Computed values

With r²SCAN+U, we obtain for Ba2CoO4 [P2_1/c] a rigidity modulus of 31 GPa and a Young modulus of 81 GPa.
Calculations on TaTe3 [Cmcm] with vdW-DF-cx yield a calculated band gap Eg of 0.00 eV.
With r2SCAN, we obtain for a (101)-oriented surface of Cd2Ge2AsP3 [C2] a surface formation energy of 0.70 J/m².
Calculations on a (111)-oriented surface of fcc Ir with r2SCAN yield an adsorption energy E_ads of H at the r2SCAN level of -0.50 eV, an adsorption energy E_ads of O at the r2SCAN level of 0.65 eV and an E_ads(H) − E_ads(O) (r2SCAN) of -1.15 eV.
With r2SCAN, we obtain for TaNbSe [P4/nmm] a crystal elongation from the Wulff construction of 1, a flatness of the minimum-surface-energy crystal shape of 15.87, a Wulff area fraction of the main facet family of 89 % and an ECS sphericity of 0.34.
With HSE06, we obtain for LaMoO4 [C2/c] a net magnetization of 0.00 μB/atom.
With r2SCAN, we obtain for a (331)-oriented surface of Nd4MgIr [F-43m] (remark: perhaps lowered by a distortion) a surface formation energy of 1.02 J/m².
Calculations on a (100)-oriented surface of NbAl [Cmmm] with r2SCAN yield a surface formation energy of 2.08 J/m².